Crystal & Case & Method & Remark & Result \\
\hline
reaction AlH(CH3)2* → AlH(CH3)* + CH3* on Al-terminated θ-CuAl2(001) precovered with 3.8 (Cp) per nm² & A = 1.83 nm² & RPBE//rev-vdW-DF2 & the surface itself rearranges; an adsorbed state may be short-lived; the barrier may be far too high, as the path may not begin at the reactant's lowest pose; the saddle has no imaginary mode on a rigid slab; the layer rearranges into a higher form than its reference, and a lower one may exist; the search may have missed a lower arrangement of the layer & activation energy (E$_{a}$) relative to the adsorbed reactant state 2.01 eV; E$_{a}$ of the reverse step, with the products adsorbed apart as the reference 0.52 eV \\
SiH$_{2}$Cl$_{2}$* → SiHCl$_{2}$* + H* on Co/Si-terminated CoSi(100) with 3.4 preadsorbed CH$_{2}$CHCH$_{2}$ per nm² & A = 1.17 nm² & optB88-vdW//rev-vdW-DF2 & the same calculation in rev-vdW-DF2 missed its lab check on clean surfaces' barriers; the layer rearranges into a higher form than its reference, and a lower one may exist; an adsorbed state may be short-lived; it may split as it lands & activation energy (E$_{a}$) relative to the adsorbed reactant state 0.22 eV \\